Calculated properties

With PBEsol on rescaled r2SCAN geometries, we obtain for Ar at a vacancy trap on the Al sublattice of IrAl (Pm$\bar{3}$m) (remark: not checked against measurements; the real crystal is probably full of vacancies, unlike this ideal one; the small cell strains the interstitial, raising its energy) a base-10 logarithm of the number of vacancies per host atom needed to bind half of the argon atoms at 100 °C of -98.9, a base-10 logarithm of the number of vacancies per host atom needed to bind half of the argon atoms at 400 °C of -54.6 and a base-10 logarithm of the number of vacancies per host atom needed to bind half of the argon atoms at 800 °C of -34.0.
Calculations on Ar trapped at a vacancy in Ti (P63/mmc) with RPBE on rescaled r2SCAN geometries (remark: not checked against measurements) yield a base-10 logarithm of the number of vacancies per host atom needed to bind half of the argon atoms at 100 °C of -39.5, a base-10 logarithm of the number of vacancies per host atom needed to bind half of the argon atoms at 400 °C of -22.7 and a base-10 logarithm of the number of vacancies per host atom needed to bind half of the argon atoms at 800 °C of -14.9.